DFT results

DFT-PBEsol run on ScInGa2O6 in P3m1, -0.5% biaxial strain in the (0001) plane (remark: doubtful) finished: hole mass (harmonic mean over directions) = 1.159 m_e
GFN1-xTB (tight binding) run on GeSi5N8 in I-4, +0.8% biaxial strain in the (001) plane (remark: doubtful) finished: hole mass (harmonic mean over directions) = 2.438 m_e
DFT-PBEsol run on BaCl2 in Pnma, lattice parameters set to BaBr2 values finished: hole mass (harmonic mean over directions) = 1.743 m_e
DFT-PBEsol run on SnO, atomically thin sheet, -1.5% uniaxial strain along the shortest lattice vector (remark: doubtful) finished: hole mass (harmonic mean over directions) = 3.933 m_e
vdW-DF run on CdMgGe2P4 in I-4, -1.2% isotropic strain within the (001) plane (remark: doubtful: the result may have an error that comes from the set-up or the analysis) finished: hole mass (harmonic mean over directions) = 0.300 m_e
DFT-PBEsol run on Ti2CaSrO6 in I-42m, -1.2% isotropic strain within the (001) plane (remark: doubtful) finished: hole mass (harmonic mean over directions) = 1.104 m_e
GLLB-SC run on Rb2S3 in Cmc21, +1% biaxial strain parallel to (100), zero out-of-plane strain finished: hole mass (harmonic mean over directions) = 4.860 m_e
MS2 run on ZnCdTe2 in P-4m2, [001] axis strained uniaxially by +1.6% finished: hole mass (harmonic mean over directions) = 0.199 m_e, energy relative to the unstrained cell = 0.797 meV/atom, uniaxial stress, positive in tension = 0.550 GPa
DFT-PBEsol run on Al3As2Sb in Cm, +1% isotropic strain within the (001) plane (remark: doubtful) finished: hole mass (harmonic mean over directions) = 0.221 m_e
DFT-PBE run on GaAlSc4N6 in C2/m finished: hole mass (harmonic mean over directions) = 0.432 m_e
DFT-PBE run on AgScRb2Cl6 in P4/mmm, [110] axis strained uniaxially by +1% finished: hole mass (harmonic mean over directions) = 0.813 m_e
GLLB-SC run on InAlO3 in R3 (remark: doubtful) finished: hole mass (harmonic mean over directions) = 2.715 m_e
DFT-PBEsol run on Zn2Pb2S3Se in P3m1 finished: hole mass (harmonic mean over directions) = 0.514 m_e
SCAN run on BiNa2SbO6 in R3, +1% isotropic strain within the (0001) plane (remark: doubtful) finished: hole mass (harmonic mean over directions) = 5.553 m_e
DFT-PBEsol run on SnZrGe2O8 in Cmmm finished: hole mass (harmonic mean over directions) = 1.539 m_e, shear modulus (Hill average) = 105.0 GPa, Young's modulus (Hill average) = 270.6 GPa, Poisson's ratio (Hill average) = 0.289, longitudinal speed of sound in a polycrystal = 7.621 km/s
DFT (LDA) run on SnSi9 in I-4m2 (remark: doubtful: the gap is so narrow that the bands may be inverted) finished: hole mass (harmonic mean over directions) = 0.203 m_e
DFT (LDA) run on MgGeO2 in P4mm, external pressure of 1.5 GPa finished: hole mass (harmonic mean over directions) = 1.149 m_e
DFT-PBE run on B1 BaSe, external pressure of 0.5 GPa finished: hole mass (harmonic mean over directions) = 0.476 m_e
DFT (r2SCAN) run on SrSi6N8 in Imm2, [001] axis strained uniaxially by -1.5% finished: hole mass (harmonic mean over directions) = 1.579 m_e, energy relative to the unstrained cell = 3.156 meV/atom, uniaxial stress, positive in tension = -5.454 GPa
GLLB-SC run on half-Heusler PtHfGe in F-43m finished: hole mass (harmonic mean over directions) = 0.310 m_e
DFT-PBEsol run on Zn3Sn2O5 in R3m (remark: doubtful: the gap is so narrow that the bands may be inverted) finished: hole mass (harmonic mean over directions) = 0.511 m_e
DFT-PBEsol run on PbCsClBr2 in P4/mmm finished: hole mass (harmonic mean over directions) = 0.183 m_e
DFT-PBE run on SnPbAg2Se4 in I-4, applied [110]–[001] shear of +2.25% (remark: doubtful) finished: hole mass (harmonic mean over directions) = 0.737 m_e
DFT (r2SCAN) run on SnMgGe2N4 in Cm finished: hole mass (harmonic mean over directions) = 0.861 m_e